Simulation summary

At the PET-OMat-S (machine-learned potential) level, Y2Rh2In (space group Immm) shows a modulus of rigidity (Hill average) of 30.22 GPa, a polycrystalline Young's modulus (Hill) of 82.20 GPa, a νH of 0.360, an isotropic aggregate VP of 4.250 km s⁻¹, a shear sound speed (polycrystalline) of 1.987 km s⁻¹ and a Debye temperature ΘD from the average sound velocity of 239.0 K.
At the evGW0@r²SCAN level, In3GaP3As (space group #38) (+3% biaxial strain in the (001) plane, other dimensions held) shows a calculated minimum direct band gap of 0.828 eV.
According to r²SCAN+SOC, Zn3Zr2TiN6 (space group #12) has a directional harmonic mean hole mass ⟨1/mh*⟩⁻¹ of 0.540 m₀.
According to HSE03, BaTi2N3 (space group Immm) (on the lattice of CaTi2N3) has a density of states within about 0.2 eV of the Fermi energy of 0.235 states/eV per atom.
At the r²SCAN+rVV10 level, Cd2HgSe2Te (space group #8) shows a V/N of 30.5 Å^3/atom.
According to HSE06+D3(BJ), BrF5 (space group #36) has a calculated bandgap energy of 5.80 eV.
According to DFT-LDA, MnAl5 (space group #189) (+1% biaxial strain in the (0001) plane) has a V/N of 13.9 Å^3/atom.
According to HSE, Ba2HgCu (space group #160) has a V/N of 41.7 Å^3/atom.